First-principles data

* MoTi2 in No. 191: r2SCAN mean atomic volume 16 A^3/atom